| Crystal | Space group | System | Theory | Remark | Formation enthalpy [eV] |
|---|---|---|---|---|---|
| MgCdZn6O8 | P3m1 | neutral missing zinc atom (site 2 of 2), 32-atom supercell, referenced to the pure elements | MACE-MPA-0 (machine-learned potential) | - | 4.6 |
| Zr2TiS4Se2 | Cm | neutral missing sulfur atom (site 4 of 4), 36-atom supercell, referenced to the pure elements | rVV10 | doubtful: it relaxed to a cell whose proportions differ from the given one's by over 8% | 3.0 |
| Y8CoIn3 | P6_3mc | neutral missing yttrium atom (site 2 of 4), 24-atom supercell, referenced to the pure elements | DFT-HSE06 | doubtful: it includes the strain energy of another functional's geometry | 2.4 |
| Nb12InSb3 | Pmmm | neutral missing niobium atom (site 3 of 5), 32-atom supercell, referenced to the pure elements | DFT-HSE06 | doubtful: it includes the strain energy of another functional's geometry | 2.4 |
| ordered Sn0.4375Ge0.5625 | Cm | neutral missing germanium atom (site 3 of 9), supercell size: 48 atoms, chemical potential limit: Sn-rich | r²SCAN+D3(BJ)-ATM | doubtful: it includes the strain energy of another functional's geometry | 0.7 |
| Fr2KNiF6 | I4/mmm | neutral nickel interstitial, 30-atom supercell, referenced to the pure elements | DFT-PBEsol | - | 1.2 |
| La3Pt3Ge | P-1 | neutral missing lanthanum atom (15-fold site), 28-atom supercell, referenced to the pure elements | DFT-r2SCAN | - | 3.7 |
| Ge3Si3N8 | P3 | neutral N vacancy (site 6 of 8), 28-atom cell, from the pure elements | DFT-PBEsol | - | 5.9 |
| Y3VPd12 | P4/mmm | neutral yttrium-on-palladium antisite defect (site 2 of 5), 32-atom supercell, referenced to the pure elements | DFT-PBEsol | - | 0.3 |
| NbRhCu4 | F-43m | neutral missing copper atom, 24-atom supercell, referenced to the pure elements | DFT-r2SCAN | - | 0.9 |
| Y2PtAl | P4/mmm | neutral platinum-on-aluminum antisite defect, 32-atom supercell, referenced to the pure elements | BLYP | doubtful: it includes the strain energy of another functional's geometry | -1.7 |
| Hf2Pt2S3Se5 | - | neutral missing selenium atom (site 2 of 3) in a sheet, 36-atom supercell, referenced to the pure elements | r²SCAN+SOC | doubtful: it includes the strain energy of another functional's geometry | 1.3 |